First-principles data

crystal; symmetry; theory; lowest ω_opt(Γ) (< 0 if imaginary) [1/cm]
BaNiRhP2; I-4m2; r²SCAN; 84.40
HgCd2S2Se; R3m; HISS+SOC; 30.67